First-principles data

one Rh atom filling a single Ru vacancy in the uppermost plane of the Al/Ru-terminated RuAl (110) facet | BEEF-vdW on rescaled rev-vdW-DF2 geometries (remark: the same calculation in rev-vdW-DF2 missed its lab check on pure metals) | E_sub (Rh replacing Ru, solid Rh and Ru as references) -1.09 eV | segregation energy ΔE_seg referenced to a like site 4.2 Å beneath the surface (negative values favour this site) -0.14 eV
N vacancy near the interface of Si3N4 on the polar faces of Al0.25Ga0.75N, interface 1, metal-polar (0001) surface of Al0.25Ga0.75N adjoining Si3N4: site 3.9 Å within Al0.25Ga0.75N, bonded to 4 Ga | HSE (remark: one site in one model) | total spin magnetisation in charge state 0 1 μB | d_min(Ga–Ga) across the vacancy, q = 0 2.86 Å | largest atomic Hirshfeld spin population, on Ga, charge state 0 0.29 μB
corundum (Al2O3), As replacing Al, net spin moment: 0 μB for charge +2, 1 μB for charge +1 | HSE06 + one-dimensional multiphonon theory (remark: one charge is never the lowest (negative U); such values missed their lab check badly, and real capture can be far faster) | direct multiphonon-emission cross section for valence-band hole capture at 300 K, q = +1 6.2e-23 cm² | direct multiphonon-emission cross section for valence-band hole capture at 150 K, q = +1 4.4e-24 cm² | direct multiphonon-emission cross section for valence-band hole capture at 450 K, q = +1 4.9e-22 cm² | nonradiative hole capture coefficient at 300 K, direct multiphonon emission, for a centre initially in charge state +1 4.9e-16 cm³/s | thermal activation energy of σ_p near 300 K, hole capture by the defect in charge state +1 0.12 eV
cubic SZn, Be–vacancy complex (Be(Zn)–V(Zn)), in the lowest-energy configuration along its migration path | HSE (remark: not checked against measurements) | lowest of the three principal elastic dipole components, charge -2, Fermi level pinned to the VBM (positive = lattice dilation) -9.7 eV | median eigenvalue of P_ij for q = -2 and E_F = E_v (positive = lattice expansion) -9.2 eV | largest elastic dipole eigenvalue at charge -2, Fermi energy at the valence-band maximum (positive if the lattice expands) -8.1 eV
initially bare TiN(100), after adding 8.4 O per nm², one impact of a neutral 25 eV Ar atom, incident along the normal, on a line that passes 1.91 Å from O 0.2 Å above the top and 0.89 Å from N 2.0 Å below the top, slab at 0 K | PBEsol on r2SCAN geometries (remark: not checked against measurements; one trajectory, not a mean) | lasting change in total energy on going from the undisturbed target and free incident particle to the relaxed target plus any departed particles at rest 2.58 eV
AlN, Pt replacing Al, charge +2, spin 1/2, about Cs symmetry, nucleus: Al with 4 N at 1.87 to 1.96 Å, 3.25 Å from the atom with the most spin, mean of 2 alike | PBEsol on HSE06 geometries | ²⁷Al C_Q 5.34 MHz | net spin within the atom's Voronoi cell 0.003 electrons
tetragonal (P42/nmc) HfO2 with La on 6.25% of the cation sites and V on 6.25% of the cation sites, stress-free, one quasi-random Hf28La2V2O64 cell | LDA (remark: the same calculation in r2SCAN+rVV10 missed its lab check; the tetragonal cell is distorted, and is tetragonal only on average; the cell is held, and may deform if free; linear only in small fields) | mean static dielectric constant at fixed strain 33.0 | minimum principal static dielectric constant (clamped, constant strain) 24.5 | middle principal static relative permittivity at fixed strain 34.8 | largest principal static ε_r at constant strain 39.7
AlCV2 (P63/mmc), vacancy-mediated migration of K, substitutional on the Al site, paired with V_Al | PBEsol on r2SCAN geometries (remark: not checked against measurements) | E_b(solute–vacancy), with E_b > 0 for attraction 0.93 eV
W2 cluster adsorbed on the clean (001) surface of monoclinic WO3, lowest-energy geometry found, no chemical reaction with the support | GGA-PBEsol (remark: the same calculation in r2SCAN+rVV10 missed its lab check; may include a change of the surface itself; an atom lies within the surface; rests on an intact structure that is metastable against reacting with the surface) | per-atom dissociation energy of the supported cluster into isolated adatoms -0.48 eV | single-atom removal energy, referenced to an isolated adatom on the surface -0.97 eV
α-cristobalite SiO2(101) surface with 4.9 single silanol groups per nm², N atom (in C2H7NOSb; bonded to 2 C and Sb; accepting an H bond from O) of the adsorbed product of the step O-Sb(NMe2)2* + H2O → O-Sb(NMe2)(OH)* + HNMe2 (earlier: Sb(NMe2)3 binds at O-H and loses NMe2 as HNMe2), θ = 0.61 nm⁻² | HSE06 ΔSCF on r2SCAN+rVV10 geometries (remark: its lab check passed, but had no case like this; the product may have lower forms; less sure, as electrons probably drifted into a level that the hole pulls down) | binding energy E_b of the nitrogen 1s level with respect to the vacuum level of the surface without adsorbates (calibrated to one measured line) 404.63 eV
aqueous-phase hydrolysis of the Sn-O linkage by H3O⁺ in the Sn(OH)3-OSn(OH)3 cluster representing SnO2, with 2 extra water molecules treated explicitly, 1 mol L⁻¹ etchant, via hydrolysis | LC-ωPBE-D3(BJ)/SMD//B3LYP-D4 (remark: this method missed its lab check; rough, as its top isn't a saddle; the metal has fewer neighbors than in many solids, so may react far more easily than its film; the metal may hold too few waters; ωB97M-V's barriers on metals are below measured ones; forms with a further bridge, which can be much lower, were left out) | ΔG‡(25 °C, largest rise from reactants or any earlier minimum) 45.1 kJ mol⁻¹ | base-10 logarithm of the per-bond Eyring rate in s⁻¹ at 25 °C and an etchant concentration of 1 mol L⁻¹ 4.9
HfSiO4 (I41/amd), Y on Hf's site next to interstitial H, charge -1, spin 1/2, about C1 symmetry, nucleus: Y with 8 O at 2.22 to 2.41 Å and 1 H at 2.71 Å, part of the defect, 2.71 Å from the atom with the most spin | r2SCAN on HSE06 geometries (remark: this charge is never the stable one) | net spin within the atom's Voronoi cell -0.004 electrons
amorphous In-Zn oxide (In:Zn = 1:2), O atom (bonded to 5 Zn; 2.76 Å from the defect) at an O vacancy (charge +2; the missing O was bonded to 1 In and 3 Zn; nearest metals Zn at 1.9 Å, Zn at 2.3 Å, In at 2.3 Å, Zn at 2.6 Å and Zn at 2.9 Å) | r²SCAN (remark: not checked against measurements; a learned potential made the glass; without the cell's charged background, about 0.2 eV higher per unit of positive charge; with the core hole its sign may differ) | initial-state O 1s core-level shift (CLS) from the mean O binding energy in the defect-free film 0.18 eV | change in the atom's initial-state O 1s binding energy on introducing the defect -0.38 eV
rutile GeO2 (P42/mnm), Tc replacing Ge, charge -1, spin 1, about D2h symmetry, nucleus: O with 2 Ge at 1.84 Å and 1 Tc at 2.00 Å, 2.0 Å from the atom with the most spin, mean of 2 alike | r2SCAN on HSE06 geometries | eQV_zz/h at the ¹⁷O nucleus 6.96 MHz | net spin within the atom's Voronoi cell 0.073 electrons
isolated Cu atom on 2×1-reconstructed Ge(100) with each dimer atom capped by one H | r2SCAN+rVV10 (remark: the adatom is metastable, as it's lower once it enters or rearranges the surface) | adatom–Ge bond length (shortest) at the most stable site 2.31 Å | Δz from the clean surface's topmost atom, at the most stable binding site -0.12 Å | QTAIM (Bader) charge at the minimum-energy site 0.02 e | magnitude of the Hirshfeld atomic spin population N↑ − N↓ of the adatom at the minimum-energy site 0.30 μB
adsorbate-free (100) surface of Si0.5Ge0.5 with p(2×2)-ordered tilted dimers, surface Si atom (bonded to 2 Si and Ge, and to F of the adsorbate; 0.5 Å below the adsorbate-free surface's top heavy atom) beside reacted SF6 (split into F3S (on Ge), F (on Ge) and 2 × F (on Si)), θ = 0.82 nm⁻² | r2SCAN+rVV10 (remark: one random arrangement of the alloy; other products may be lower) | interatomic distance between bonded Si atoms 2.36 Å | bonded Si–Ge distance 2.47 Å | distance from surface Si to the bonded F atom of the adsorbate 1.60 Å